Computed values

Crystal, Symmetry, System, Theory, Remark, CQ(⁹¹Zr) [MHz], Atomic spin population (Voronoi partitioning) [electrons]
monoclinic ZrO2, P21/c, "interstitial C, charge +1, spin 1/2, about C1 symmetry, nucleus: Zr with 7 O at 2.04 to 2.26 Å, 3.02 Å from the atom with the most spin", r2SCAN on HSE06 geometries, this charge is never the stable one, -15.6, 0.018
HfZrO4, Pc, "Ge on Hf's site, polar orthorhombic phase, Hf and Zr in alternate (001) planes, charge +1, spin 1/2, about C1 symmetry, nucleus: Zr with 7 O at 2.01 to 2.39 Å, 2.39 Å from the atom with the most spin", r2SCAN on HSE06 geometries, -, -49.7, -0.005